Calculated properties

When the reaction AsH2C(CH3)3(g) + CH3* → AsHC(CH3)3* + CH4(g) (exchange with a surface group; the molecule's H atom bonds to the surface group's C atom, and the rest of the molecule stays on the surface) at a surface Ga atom on otherwise uncovered (110) surface of GaSb (neighbouring Sb atom carrying H, lateral cell area 1.58 nm²) is calculated with RPBE//r²SCAN+rVV10 (remark: not checked against measurements), the E_a (relative to the adsorbed state) is 1.30 eV, the E_TS relative to separated reactants is 1.24 eV and the E_b,rev referenced to the adsorbed products is 1.60 eV.
When an O atom (bonded to 2 In and 1 Ga; 2.87 Å from the defect) (the lower in shift of 2 such) at interstitial H (charge -1; as H on metal; nearest metals Ga at 1.6 Å, In at 2.1 Å, In at 2.6 Å, In at 3.2 Å and In at 3.5 Å) in amorphous indium-gallium oxide (2:1 In:Ga) is calculated with r²SCAN (remark: not checked against measurements; a learned potential made the glass; usually not the lowest form at this charge; without the cell's charged background, about 0.2 eV higher per unit of positive charge; with the core hole its sign may differ), the initial-state ΔBE(O 1s) vs. the O mean in the defect-free film is -0.40 eV and the O 1s binding energy shift without final-state effects, relative to the same atom in the absence of the defect is -0.04 eV.
We ran GGA-PBEsol on randomly distributed substitutional Zr on Ta sites in Ta (Im3̄m) (3.0 defects per 100 lattice sites) and found that its density ρ is 16.8 g/cc and its ΔV/V_0 vs. the defect-free crystal with equal site count (uncertainty ≥ 0.5 percentage points) is 0.6 %.
We ran r²SCAN+rVV10//rev-vdW-DF2 on the reaction CH3CH2I* → CH3CHI* + H* on Mo(110) precovered with 5.3 I per nm² (1.12 nm² cell) (remark: the same calculation in rev-vdW-DF2 missed its lab check on clean surfaces' barriers; the barrier may be too high, as the path starts above the reactants' lowest state; the layer rearranges into a higher form than its reference, and a lower one may exist) and found that its activation energy from the adsorbed reactant is 1.24 eV and its transition-state energy referenced to the vapour-phase reactant is 0.34 eV.